crystal; case; theory; remark; result
reaction Mo(C6H6)2* → Mo(C6H6)* + C6H6* on Mo/Si-terminated tetragonal MoSi2(110); -; r²SCAN+rVV10//rev-vdW-DF2; "the same calculation in rev-vdW-DF2 missed its lab check; DFT didn't follow the whole path"; "activation energy from the adsorbed reactant 1.39 eV; energy of the activated complex relative to the reactant in the gas phase 0.41 eV"
gas-phase dissociative ionization e⁻ + InCl3(NHMe2) → InCl2(NHMe2) + Cl⁺ + 2 e⁻; -; CCSD(T)//ωB97X-D3(BJ); not checked against measurements; thermochemical reaction threshold ΔE(0 K) 16.99 eV
amorphous 2:1:1 indium-gallium-zinc oxide; "In atom (with a share of the trapped electrons; neighbours O at 2.06, 2.14 and 2.16 Å; nearest metal Ga at 2.66 Å; 1.77 Å from the defect) at an O vacancy with one H 2.3 Å away (charge -1; as H on metal; the missing O was bonded to 1 In, 1 Ga and 1 Zn; the metals nearest to the vacant site are Ga at 1.6 Å, In at 1.8 Å, Zn at 2.6 Å, Zn at 2.9 Å and Ga at 3.4 Å)"; r²SCAN; "not checked against measurements; a learned potential made the glass; metals trap two of the electrons, and in HSE06 such forms are almost never as stable as charge +1; without the cell's charged background, about 0.2 eV higher per unit of positive charge; with the core hole its sign may differ"; "initial-state In 1s core-level binding energy shift relative to the In average in the defect-free film 0.03 eV; initial-state In 1s core-level binding energy shift relative to the same atom in the defect-free structure 0.25 eV"
amorphous-phase Ta2O5; reaction Ta-O + H2S → Ta-SH + H-O of one molecule with one Ta-O bond, at one 2.01 Å bond picked for a low transition state, with the attacked Ta bonded to 5 O, and the leaving O to 3 Ta at angles of 100° and 141° to the bond; r²SCAN on r²SCAN+rVV10 geometries; "not checked against measurements; a learned potential made the glass; the search is unsure in glasses with a metal"; insertion energy of the intact molecule from the gas phase to a site beside the bond in the empty glass 0.39 eV